We ran HSE06 with spin-orbit coupling on Bi2GeTe4 [R-3m] and found that its HSE06+SOC band gap is 0.05 eV and its E_inv (HSE06, negative for inverted bands) is 0.05 eV.